| compound | system | theory | remark | log10 uptake-rate ratio, Mo(110) over AlN, at 250 °C (lower bound) | log10 uptake-rate ratio, Mo(110) over AlN, at 400 °C (lower bound) | log10 uptake-rate ratio, Mo(110) over AlN, at 550 °C (lower bound) | upper limit of log10 of the uptake rate on Mo(110) over that on AlN at 250 °C | upper limit of log10 of the uptake rate on Mo(110) over that on AlN at 400 °C | upper limit of log10 of the uptake rate on Mo(110) over that on AlN at 550 °C |
|---|---|---|---|---|---|---|---|---|---|
| bare Mo(110) versus AlN(0001), with NH$_{2}$ on three in four of the top Al atoms and NH$_{3}$ on the rest | initial uptake of MoCl5 after the inhibitor butanal (100 Pa; a layer with a one-molecule gap in each cell wherever it stays), p$_{precursor}$ = 10 Pa | transition-state theory on rev-vdW-DF2//r2SCAN+rVV10 (no better than guessing on published processes) | this method missed its lab check on sticking probabilities; first steps on ideal surfaces, not a film's selectivity; the limits are for a further step that takes 1 s or no time; this approach missed its lab check on selectivity; uptake on AlN is rough; uptake on Mo(110) is rough | -1.1 | -0.8 | -1.7 | 4.6 | 4.7 | 4.5 |